Computed values

formula  space group  system  theory  result
Sn3Pt2S10  C2/m, monoclinic  isolated sheet, 2-layer stack  r2SCAN+D3(BJ)  electron affinity 4.8 eV
Bi2SO6  C2/c  (001) surface, 15.6 Å film  HSE06  surface energy γ 0.3 J/m2